First-principles data

| formula | space group | functional | result |
|---|---|---|---|
| FeGeO | Amm2 | DFT-r2SCAN | field gradient Vzz (Fe) 6.58 ×10²¹ V/m²; field gradient's asymmetry (Fe) 0.48; field gradient Vzz (O) 3.02 ×10²¹ V/m²; field gradient's asymmetry (O) 0.30; quadrupole coupling size (O) 1.87 MHz; highest NQR line (O) 0.552 MHz |
| tetragonal SrRu2BP | #107 | DFT-r2SCAN | field gradient Vzz (P) -0.89 ×10²¹ V/m²; field gradient's asymmetry (P) 0.00 |